Simulation summary

formula  symmetry  system  functional  remark  result
the reaction Co(PF2)(PF3)2* → Co(PF3)2* + PF2* on Al/Co-terminated CoAl(110)  -  -  harmonic transition-state theory on optB88-vdW//rev-vdW-DF2  the same calculation in rev-vdW-DF2 missed its lab check on barriers; no saddle, as the path falls straight to the products  log₁₀(k_−1/s⁻¹), reverse step, per site with θ = 1 for each reacting adsorbate, T = 300 °C 8.1
4H-SiC  P63mc  Ir on Si's site, 4H polytype, hexagonal (h) Si site, charge +1, no free-carrier scattering, 1e20 defects/cm³, averaged over directions  HSE06 (partly with r2SCAN force constants) + T-matrix and Boltzmann transport  the same calculation in r2SCAN missed its lab check on dopants that give free carriers; the defect's scattering is probably a little low; from a small supercell, whose images affect the defect strongly  κ_L (300 K, defect IFC perturbation only) 343 W m-1 K-1
gas-phase reaction Se(CF3)2 → Se(CF3) + CF3  -  -  PBE0-D3(BJ)  -  BDE at 298 K 251.8 kJ/mol; reaction entropy at a temperature of 298 K and a pressure of 1 bar 183 J/(mol K)
RuSi(110) (CsCl type, Ru/Si-terminated): cyclo[C(CH₂CH₃)(SiI₃)CHCHCHCH]* → cyclo[C(CH₂CH₃)(SiI₂)CHCHCHCH]* + I*  -  -  harmonic transition-state theory on rev-vdW-DF2  this method missed its lab check on barriers  log10(k_1/s⁻¹), forward step, T = 200 °C 8.6; log10(k_1/s⁻¹), forward step, T = 300 °C 9.3; log10(k_1/s⁻¹), forward step, T = 400 °C 9.8; log₁₀(k_−1/s⁻¹), reverse step, per site with θ = 1 for each reacting adsorbate, T = 300 °C -9.1; log₁₀ of the surface reaction probability per collision from the gas phase at 300 °C 0.0
SiH4 adsorbed on β-Si3N4(10-10) with 4.5 NH2 and 4.5 NH per nm²  -  coverage 0.76 per nm², intact  r2SCAN+rVV10  -  adsorbate net charge from Bader analysis 0.00 e; VL shift upon adsorption 0.08 eV
SiCl2F2 adsorbed on Si-terminated NbSi2(10-12)  -  -  rev-vdW-DF2  -  maximum F-Si bond length within the adsorbate 1.59 angstrom; intramolecular Si–Cl bond length of the adsorbed species 2.02 angstrom
gas-phase dissociative electron attachment e⁻ + CuCp(OH) → CuCp + OH⁻  -  -  ωB97M-V//ωB97X-D3(BJ)  not checked against measurements; the double hybrid and the other functionals disagree  thermochemical threshold E_th(0 K) 1.12 eV
short-circuited LaNiO₃(001)/Hf₀.₅Zr₀.₅O₂(001)/LaNiO₃(001) capacitor with a polar Pca2_1 film and NiO₂-terminated electrodes  -  8 cation planes thick, ordered alloy, cubic perovskite LaNiO3 strained to fit the film, abrupt single-domain model, polarization counted from cubic fluorite  r2SCAN+rVV10  not checked against measurements  mean out-of-plane polar cation–anion off-centring in the bulk material 0.29 angstrom
hydrogen-terminated silicon (111) with one Si-H bond per top-layer atom  -  etch step (*Si)3Si(OH) + H2O(g) → (*Si)2Si(OH)2 + *SiH (H2O breaking the Si-Si back bond), 1.15 nm² cell  HSE06-D3(BJ)//r2SCAN+rVV10 with a ωB97M-V cluster correction  not checked against measurements  adsorption energy E_ads before reaction (negative = exothermic) -0.40 eV; ΔE (separated reactants → product) -0.23 eV
In-Ga-Zn oxide (amorphous, 2:1:2 metal atomic ratio)  -  O atom (bonded to 2 In and 2 Zn at 1.98 to 2.23 Å), defect-free, quenched sample 2  LAK on r2SCAN geometries  such values missed their lab check; a learned potential made the glass  C_Q(¹⁷O) -1.81 MHz
fourth intermediate in the aqueous cleavage of the Si-O bond of SiF3-OSiF3 (a cluster model of SiO2) by HF2⁻  -  3 further explicit waters, etchant at 1 mol/L, associative path; at this point: adduct  B3LYP-D4/C-PCM  -  Si–O_LG distance (LG: leaving group) 1.781 angstrom
dissociation of adsorbed CH₃NH₂ into adsorbed CH₃ and NH₂ on the Si-terminated CoSi₂(111) surface  -  -  rev-vdW-DF2  not checked against measurements  ΔE_r (each adsorbed species calculated separately) -0.62 eV
In₀.₅Ga₀.₅P grown pseudomorphically on GaAs(001)  -  P atom (bonded to 2 Ga at 2.38 to 2.39 Å and 2 In at 2.52 to 2.53 Å; 6.3 Å into the In0.5Ga0.5P from the interface) in a stack  HSE  one small model of the interface; the alloy is an ordered stand-in  ground-state intrinsic atomic orbital charge q_IAO of P -0.23 e
gas-phase ion-pair formation e⁻ + Mo(NtBu)2Cl → Mo(NtBu)Cl⁻ + NtBu⁺ (rearranged) + e⁻  -  -  PBE0-D3(BJ)//ωB97X-D3(BJ)  not checked against measurements  thermochemical threshold E_th(0 K) 9.19 eV
isolated neutral Sc–Rb atom pair  -  lowest electronic state found, classical scattering by the repulsive part of the potential, by centre-of-mass energy  scalar-relativistic r2SCAN  not checked against measurements  momentum transfer cross-section σ_mt at a collision energy of 100 eV 4.36 Å²; momentum transfer cross-section σ_mt at a collision energy of 300 eV 2.54 Å²; momentum transfer cross-section σ_mt at a collision energy of 1000 eV 1.26 Å²; momentum transfer cross-section σ_mt at a collision energy of 3000 eV 0.606 Å²
SiClF₂* → SiF₂* + Cl* on the Si-terminated C54-TiSi₂(111) surface  -  -  harmonic transition-state theory on r2SCAN+rVV10//rev-vdW-DF2  the same calculation in rev-vdW-DF2 missed its lab check on barriers; the saddle has no imaginary mode on a rigid slab  log10(k_1/s⁻¹), forward step, T = 200 °C 9.3; log10(k_1/s⁻¹), forward step, T = 300 °C 9.9; log10(k_1/s⁻¹), forward step, T = 400 °C 10.3; log₁₀(k_−1/s⁻¹), reverse step, per site with θ = 1 for each reacting adsorbate, T = 300 °C 11.7
isolated neutral Fe–Re atom pair  -  lowest electronic state found, classical scattering by the repulsive part of the potential, by centre-of-mass energy  scalar-relativistic LDA  not checked against measurements  momentum transfer cross-section σ_mt at a collision energy of 100 eV 3.83 Å²; momentum transfer cross-section σ_mt at a collision energy of 300 eV 2.59 Å²; momentum transfer cross-section σ_mt at a collision energy of 1000 eV 1.54 Å²; momentum transfer cross-section σ_mt at a collision energy of 3000 eV 0.860 Å²
regular network Zn-O bond near the interface of a-InGaZn₄O₇ with an a-HfO₂ overlayer  -  0.2 Å into the amorphous HfO2 from interface 1, total charge 0, reaction: Zn-O + H2 → Zn-H + H-O  r2SCAN + harmonic transition-state theory  one path at one site in one model; an end point may not be fully relaxed; the reactants have a lower arrangement; only H's modes are counted; no tunnelling; not checked against measurements  hydrogen-to-deuterium isotope effect on the forward reaction rate at 125 °C 2.5; hydrogen-to-deuterium isotope effect on the forward reaction rate at 400 °C 2.1
the reaction W((CH3)3CN)2* → W(CH3C(CH2)(CH3)N)((CH3)3CN)* + H* on Si-terminated tetragonal WSi2(112)  -  -  r2SCAN+rVV10//rev-vdW-DF2  the same calculation in rev-vdW-DF2 missed its lab check  activation barrier relative to the adsorbed reactant 1.53 eV
Pca2₁ ZrO₂ with 3.12% Ni on cation sites, compensated by vacancies on 1.56% of O sites  -  stress-free, one quasi-random Zr31NiO63 cell, uniform polarization reversal through the tetragonal structure  r²SCAN  not checked against measurements  reaction energy of polarization switching, E_final − E_initial, without dopant rearrangement 20.1 meV per formula unit; P_s along c (ΔP/2) 47.4 μC/cm2
2H-WS2  P63/mmc  Sr on W's site, in the growth that favours it most, with chemical potentials relative to the elements of -4.94 eV for Sr and -2.74 eV for W  r2SCAN+rVV10 with HSE06 band edges  not converged with the cell's size; not checked against measurements  formation energy at the VBM for charge state 0 6.32 eV
A-lanthanum sesquioxide  -  H interstitial (Hᵢ), net spin 1 μB at charge 0 and 0 μB at charge -1, in a metastable form at charge 0  r2SCAN + one-dimensional multiphonon theory with HSE06 coupling  one charge is never the lowest (negative U); such values missed their lab check badly, and real capture can be far faster  electron-capture cross section of the 0 charge state at 300 K, direct multiphonon process 1.4e-23 cm²
substrate-free HfO₂ film 16 cation layers thick, cut parallel to the (100) plane of the tetragonal P42/nmc crystal  -  indexed on a 3.6 × 3.6 × 5.2 Å cell, bare  r2SCAN+rVV10  this method missed its lab check  expansion (+) or contraction (−) of the 1–2 cation layer spacing relative to bulk (numbering starts at the outermost layer, both faces averaged) -33.3 %; expansion (+) or contraction (−) of the 2–3 cation layer spacing relative to bulk (numbering starts at the outermost layer, both faces averaged) 34.7 %; expansion (+) or contraction (−) of the 3–4 cation layer spacing relative to bulk (numbering starts at the outermost layer, both faces averaged) -20.2 %; expansion (+) or contraction (−) of the 4–5 cation layer spacing relative to bulk (numbering starts at the outermost layer, both faces averaged) 17.4 %; expansion (+) or contraction (−) of the 5–6 cation layer spacing relative to bulk (numbering starts at the outermost layer, both faces averaged) -10.2 %; expansion (+) or contraction (−) of the 6–7 cation layer spacing relative to bulk (numbering starts at the outermost layer, both faces averaged) 7.7 %
isolated neutral H–Ne atom pair  -  lowest electronic state found, classical scattering by the repulsive part of the potential, Ne striking H at rest, by laboratory energy  scalar-relativistic r2SCAN  not checked against measurements  nuclear stopping cross section per target atom at a projectile energy of 2102 eV 77.4 eV Å²; nuclear stopping cross section per target atom at a projectile energy of 6306 eV 97.0 eV Å²; nuclear stopping cross section per target atom at a projectile energy of 21020 eV 90.5 eV Å²